{"compound": "low-density amorphous InGaZnO4 (4.75 g/cm³)", "system": "O atom (bonded to 1 In and 2 Ga; to 2 In and 1 Ga without the defect; 3.74 Å from the defect) at interstitial H (charge +1; as a hydroxyl; nearest metals Ga at 2.2 Å, Zn at 2.3 Å, Zn at 2.4 Å, In at 3.1 Å and Ga at 3.1 Å)", "method": "DFT-r2SCAN", "remark": "such values missed their lab check; a learned potential made the glass; includes a lasting rearrangement of the glass", "electric quadrupole coupling constant C_Q of the O-17 nucleus [MHz]": 5.50, "η_Q": 0.74}